Si(111), with one Cl on each top Si atom, etch step (*Si)2SiCl2 + F2(g) → (*Si)SiCl2F + *SiF (F2 breaking the Si-Si back bond; once the site has reacted with 1 Cl2), 1.15 nm² cell by HSE06-D3(BJ)//r²SCAN+rVV10 (remark: r2SCAN+rVV10 missed its lab check on barriers; a lower path may exist; a structure isn't fully relaxed; an adsorbed atom starts beneath the surface; includes the strain of a crowded layer; other bonds change too) => reverse barrier 7.92 eV
α-quartz SiO2(0001) with 9.7 geminal silanols per nm², etch step (*O)2SiF(OH) + HF(g) + NH3(g) → (*O)2SiF2 + H2O(g) + NH3(g) (HF replacing OH, with NH3 as the proton's relay), 1.44 nm² cell by RPBE//r²SCAN+rVV10 (remark: r2SCAN+rVV10 missed its lab check on barriers; a higher saddle may lie on the way; the saddle covers only a later part of the step; the saddle covers only part of the step; the saddle may be that of another motion) => reverse barrier (from an intermediate) 0.25 eV